* hydroxylated bixbyite Y2O3(111), with 3.1 bridging OH per nm², after replacing 2.1 OH per nm² by Cl, reaction OH(surface) + HCl(g) → Cl(surface) + H2O(g), 1.94 nm² cell: rev-vdW-DF2//r2SCAN+rVV10 (remark: not checked against measurements) coverage-averaged reaction energy, 0 → this coverage -0.83 eV, avg. reaction energy, initial coverage 1.0 nm⁻², final coverage as stated -0.69 eV
* formation of cyclo[CH(Si)CHCHCHCH]* and I* from cyclo[CH(SiI)CHCHCHCH]* on the Si termination of MnP-type RhSi(011) (lattice constants b < a < c): rev-vdW-DF2 (remark: the saddle has no imaginary mode on a rigid slab) I–Si distance in the transition state, breaking bond 4.01 Å, net charge on the adsorbate at the saddle point (Bader partitioning) -0.76 e, zero-point energy correction to the forward activation energy -0.02 eV
* pristine molybdenum (110) substrate, Cl atom (in Cl3W; bonded to W, and to 2 Mo of the surface; Cl-W 2.68 Å, Cl-surface Mo 2.60 to 2.68 Å) of the adsorbed product of the step WCl4* → WCl3* + Cl* (earlier: WCl5 dissociates at its bond to Cl), adsorption density 0.89 nm⁻²: RPBE ΔSCF on r2SCAN+rVV10 geometries (remark: not checked against measurements; the product may have lower forms) Cl 2p3/2 XPS chemical shift referenced to Cl bonded to H in the free HCl molecule after addition of the adsorbate-free surface's work function -4.04 eV
* Cu(111) with one atom added on the surface, reaction Cu(HCOO)2* → Cu(HCOO)2(g) at the added Cu atom (originally bonded to 3 Cu), surface unit cell of 1.37 nm²: rev-vdW-DF2//r2SCAN+rVV10 (remark: not checked against measurements; a state may be metastable) desorption energy (E_des) of the etch product 2.43 eV